- HZO (Pc), Sc–vacancy defect pair (Sc_Hf–V_O), O site, 2 Hf + 2 Zr neighbours at a mean 2.19 Å, net moment 1 μB at charge 0 and 0 μB at charge -1, metastable form at charge 0: HISS (remark: the host also self-traps holes; such values missed their lab check) vertical luminescence energy for valence-band hole capture, initial defect charge -1 3.75 eV, Franck-Condon photoionization energy for hole release from charge 0 5.73 eV
- cubic yttria (Ia-3), Zn incorporated on the Y sublattice, Y site with O coordination number 6 and average bond distance 2.28 Å, supercell moment 2 μB for charge +1, 1 μB for charge 0: HISS (remark: the same atoms are lower as another defect; such values missed their lab check) classical (Franck-Condon) emission energy for radiative electron capture at charge +1 3.65 eV, optical ionization energy (vertical) for electron detrapping from charge 0 6.31 eV
- monoclinic hafnia (P2_1/c), C–vacancy defect pair (C_O–V_O), O sites with 4 Hf ligands, mean bond length 2.20 Å, and 3 Hf ligands, mean bond length 2.08 Å, net spin moment 0 μB when the charge is +2 and 1 μB when it is +1, metastable geometry at charge +1: HSE06 (remark: it has rearranged away from the named sites; one charge is never the lowest (negative U); the host also self-traps holes; such energies were too low in their lab check) vertical luminescence energy for valence-band hole capture, initial defect charge +1 3.07 eV, Franck-Condon photoionization energy for hole release from charge +2 5.58 eV
- 4H-SiC (P63mc), O on C's site next to a vacancy of C, on the hexagonal site of C and the quasi-cubic site of C, net spin 0 μB at charge +2 and 1 μB at charge +1: DD-r2SCAN (remark: such values missed their lab check) classical (Franck-Condon) emission energy for radiative electron capture at charge +2 1.55 eV, optical ionization energy (vertical) for electron detrapping from charge +1 2.70 eV, vertical luminescence energy for valence-band hole capture, initial defect charge +1 0.80 eV, Franck-Condon photoionization energy for hole release from charge +2 1.95 eV
- corundum (aluminum oxide), Ga–H defect pair (Ga_Al–H_i), spin-polarized, total moment 1 μB at charge state 0 and 0 μB at charge state -1: HSE06 (remark: one charge is never the lowest (negative U); such energies were too low in their lab check) classical (Franck-Condon) emission energy for radiative electron capture at charge 0 1.31 eV, optical ionization energy (vertical) for electron detrapping from charge -1 5.68 eV, vertical luminescence energy for valence-band hole capture, initial defect charge -1 2.43 eV, Franck-Condon photoionization energy for hole release from charge 0 6.80 eV
- bixbyite indium(III) oxide (Ia-3), Te incorporated on the O sublattice, spin-polarized, total moment 1 μB at charge state +5 and 0 μB at charge state +4: DD-r2SCAN (remark: one charge is never the lowest (negative U); it has rearranged away from the named sites; an unsure charge correction; the host also self-traps holes; such values missed their lab check) vertical luminescence energy for valence-band hole capture, initial defect charge +4 0.07 eV, Franck-Condon photoionization energy for hole release from charge +5 1.99 eV
- diamond cubic Si (Fd-3m), S on Si's site next to Te on Si's site, net spin 1 μB at charge +1 and 0 μB at charge 0: DD-r2SCAN (remark: depends on the cell's size; such values missed their lab check) classical (Franck-Condon) emission energy for radiative electron capture at charge +1 0.12 eV, optical ionization energy (vertical) for electron detrapping from charge 0 0.14 eV, vertical luminescence energy for valence-band hole capture, initial defect charge 0 1.01 eV, Franck-Condon photoionization energy for hole release from charge +1 1.03 eV
- monoclinic zirconium dioxide, Pd incorporated on the Zr sublattice, net spin moment: 2 μB for charge +2, 1 μB for charge +1, metastable defect configuration for charge +1: HISS (remark: the same atoms are lower as another defect; such values missed their lab check) classical (Franck-Condon) emission energy for radiative electron capture at charge +2 4.11 eV